First-principles data

| compound | symmetry | system | functional | remark | result |
|---|---|---|---|---|---|
| VCoRh2 | P4/mmm | - | r2SCAN with spin–orbit coupling | - | orbital moments (spins along c, V) -0.015 μB; orbital moments (spins along c, Rh) 0.026 μB; orbital moments (spins along a, Rh) 0.027 μB |
| In2Mg5Ti | Amm2, orthorhombic | - | DFT (r2SCAN) | - | Curie Weiss temperature -390 K |
| CMnZr | P-62m, hexagonal | - | r2SCAN with spin–orbit coupling | - | magnetic anisotropy constant -0.50 MJ/m³; magnetic anisotropy energy -0.11 meV per magnetic atom |
| Ca12NP6 | R-3, rhombohedral | - | r2SCAN+rVV10 | - | field gradient's asymmetry (P) 0.35 |
| Ga2Ge2O8Sr | P21/c, monoclinic | Co-on-Ga substitution, 4e Wyckoff site, (x, y, z) = (0.43, 0.08, 0.73) | r2SCAN with HSE06 band edges | further charges may be stable | zero phonon line (electron capture at charge +1) 3.47 eV; relaxation energy (electron capture at charge +1) 0.89 eV; mean phonon energy (electron capture at charge +1) 79 meV; emission peak if radiative (electron capture at charge +1) 2.58 eV; emission width at 300 K (electron capture at charge +1) 0.66 eV |
| RaFeCm2S5 | I4cm, tetragonal | - | DFT (r2SCAN) | - | volume 23.2 Å³/atom |
| orthorhombic SiSr2 | - | - | r2SCAN with spin–orbit coupling | The undoped crystal's own electrons and holes change the coefficient by 10 μV/K or more up to 10¹⁸ per cm³ at 600 K and up to 10¹⁹ at 900 K, and the second set's often at heavier doping and lower temperature too. Those values, of which some even have their sign reversed, hang on the gap, and on giving electrons and holes the same relaxation time. r2SCAN usually makes a gap too narrow | undoped Seebeck coefficient with scattering by density of states (300 K) -964 μV/K |
| AlCu2IrSc4 | R-3m, rhombohedral | Ir-193 Mossbauer data | DFT (r2SCAN) | - | quadrupole splitting (Ir) 0.32 mm/s; field gradient Vzz (Ir) 2.07 ×10²¹ V/m²; field gradient's asymmetry (Ir) 0.00 |